First-principles data

Sr2CaI6 (space group C2/m), sheet, 1 layer by rVV10 → cleavage energy 0.21 J m-2